CoV3Ge2 [P3m1] / PET-OMat-S (machine-learned potential) / lowest Γ-point phonon frequency excluding acoustic modes (imaginary reported as negative): 62.77 cm-1
BeTiIrAl [F-43m] / DFT-LDA / lowest Γ-point phonon frequency excluding acoustic modes (imaginary reported as negative): 202.6 cm-1